Calculated properties

| Crystal | Symmetry | Case | Method | Result |
|---|---|---|---|---|
| Pd4Au4Sb | I4/mmm | - | PBEsol | average volume per atom 16.2 Å³/atom |
| Hf2TiB6 | P6/mmm | spin-orbit: if heavy | the Boltzmann equation for a metal (on r2SCAN's electron-phonon coupling, with PBEsol's spin-orbit correction) | electron-phonon resistivity ρe-ph at T = 300 K 6.74 micro-ohm cm; r2SCAN electron-phonon resistivity at 300 K in the lowest-resistivity direction, including any SOC correction 6.05 micro-ohm cm; r2SCAN electrical resistivity anisotropy ratio (max/min, including any SOC correction) 1.44; r2SCAN electron mean free path at 300 K, including any spin-orbit correction 38.2 nm; Drude relaxation time at 300 K (r2SCAN, with any spin-orbit correction) 43.3 fs; ρ(300 K) for 8 nm × 8 nm wire (r2SCAN, SOC-corrected where applicable) 28.4 micro-ohm cm |
| BaSrSi | Pnma | - | r2SCAN | ion-clamped dielectric constant (r²SCAN) 15.77 |
| CsGa₅Sb₆ | Pnn2 | - | r2SCAN+rVV10 | formation enthalpy -0.26 eV per atom |
| V₃OsN | Pm3̄m | - | r2SCAN, from the optical spectrum | free-carrier plasma frequency ωp 3.98 eV |
| calcium metaborate (CaB₂O₄) | C2/c | - | r2SCAN | bulk modulus 84 GPa |
| L10 CoNi | - | - | r2SCAN | bulk modulus 224 GPa |
| HgZnSn₂P₄ | I4̄ | - | r2SCAN | bulk modulus 70 GPa |
| NiAs₂S₄ | P2₁/c | - | G0W0 with the Bethe-Salpeter equation (from r2SCAN) | lowest direct exciton energy (G0W0+BSE) 1.21 eV; theoretical excitonic binding energy entering the optical bandgap 0.21 eV |
| YMg₃Rh | P2₁/m | - | linear response in r2SCAN | EPC constant λ 0.26 |
| zinc-blende aluminum phosphide | - | - | r2SCAN | magnetization M 0.00 Bohr magnetons per atom |
| CsZnAuTe₂ | Cmme | - | an optimally tuned hybrid with spin-orbit coupling | theoretical bandgap energy 2.50 eV |
| NiCuAl3 | P3m1 | - | phonons alone in r2SCAN, at 300 K | r2SCAN electron mean free path at 300 K, including any spin-orbit correction 31.3 nm; ρph(300 K) from r2SCAN with any SOC correction 4.98 micro-ohm cm |
| Tm₉Cr₃Sb₄O₂₈ | P2 | - | r2SCAN+U | average volume per atom 12.0 Å³/atom |
| SrMg(TeO₃)₂ | Pnma | - | r2SCAN | theoretical bandgap energy 2.68 eV |
| Gd₉Ti₆NbO₂₈ | Pm | - | r2SCAN | theoretical bandgap energy 3.33 eV |